Computed values

With r2SCAN+rVV10, we obtain for CF2 adsorbed on fluorinated monoclinic ZrO2(-111), with 18.0 F per nm² (coverage 0.75 per nm², intact) (remark: the surface is metastable, as it has a lower form) a shortest bond length between an C atom of the adsorbate and an Zr atom of the surface of 2.52 Å and a largest-magnitude change in C-F bond length on adsorption (signed) of -0.028 Å.